pristine Si(001)(2×1), band of the Sb-H stretch of SbH2 bonded to Si (the lower in wavenumber of 2 such; one mode per cell) at the reacting site after the step SbH3(g) → SbH2* + H* (at the two atoms of one dimer (bare Si and bare Si)), lateral cell size 2.4 nm²; r2SCAN+rVV10 (remark: the product may have lower forms); ν̃_harm: 1863 cm^-1; anharmonicity-corrected wavenumber (Morse model): 1779 cm^-1; harmonic vibrational frequency upon H-to-D isotopic substitution: 1323 cm^-1